Calculated properties

compound; symmetry; observed; functional; remark; calculated band gap [eV]
tetragonal Rh5CuIn4; P4/mmm; -; HSE06; -; 0.00
monoclinic BaPd2S4; P2_1/m; -; GW (G0W0 from r2SCAN); -; 1.74
triclinic C13H13N4O7P; P-1; -; r2SCAN+rVV10; -; 1.79
monoclinic Ba4ErRu3O12; Cm; -; r2SCAN; 4f levels left out; 0.39
monoclinic U2SnS6; C2/m; -; HSE06; -; 1.52
cubic Ba4Ga6O12S; I-43m; -; HSE06; -; 3.51
monoclinic TiV3O8; Cc; -; HSE06; -; 1.91
monoclinic InS (indium monosulfide); C2/m; InS (orthorhombic, Pnnm): band gap 1.9 eV; HSE06; -; 1.77